crystal & symmetry & method & remark & result \\
\hline
Sm$_4$Si$_2$O$_7$Se$_3$ & I4$_1$/amd & r2SCANh & 4f levels left out & calculated E$_{gap}$ 3.4 eV \\
TaS$_2$ & P6$_3$mc & r2SCAN & - & width of the transparency window above the lowest plasmon 0.79 eV; width of the spectral range with hyperbolic behavior 0.71 eV; C* 8; CIELAB lightness 55; CIE a* 3; b* component in CIE L*a*b* color space -8 \\